Calculated properties

the reaction RhCl(CO)2* → RhCl(CO)* + CO* on Rh(211) precovered with 7.5 O per nm², 1.07 nm² cell / harmonic transition-state theory on rev-vdW-DF2 (remark: this method missed its lab check on clean surfaces' barriers; the barrier may be too high, as the path starts above the reactants' lowest state; the layer rearranges into a higher form than its reference, and a lower one may exist; may be too fast, as any rise to the separated fragments isn't counted) / log10(reaction probability per collision from the gas) at 300 °C, site blocking by the layer ignored 0.0
H abstraction step Mo(N(CH3)2)4* → Mo(CH3NCH2)(N(CH3)2)3* + H* on molybdenum(110) at a CH3 precoverage of 5.7 nm⁻², 1.75 nm² cell / harmonic transition-state theory on rev-vdW-DF2 (remark: this method missed its lab check on clean surfaces' barriers; any barrier to entering the layer is left out; may be too fast, as any rise to the separated fragments isn't counted) / log10(reaction probability per collision from the gas) at 300 °C, site blocking by the layer ignored -6.9
H2O2* dissociation to OOH* and H* on the Ir(111) surface at a Cp precoverage of 1.9 nm⁻², 1.61 nm² cell / harmonic transition-state theory on rev-vdW-DF2 (remark: this method missed its lab check on clean surfaces' barriers; the layer has a lower arrangement that the search missed; any barrier to entering the layer is left out) / log10(reaction probability per collision from the gas) at 300 °C, site blocking by the layer ignored -0.2
reaction HCOOH* → HCO* + OH* on Ru(10-15) precovered with 1.2 dmpd per nm², 1.69 nm² cell, dmpd: 2,4-dimethylpentadienyl / harmonic transition-state theory on rev-vdW-DF2 (remark: this method missed its lab check on clean surfaces' barriers; any barrier to entering the layer is left out) / log10(reaction probability per collision from the gas) at 300 °C, site blocking by the layer ignored 0.0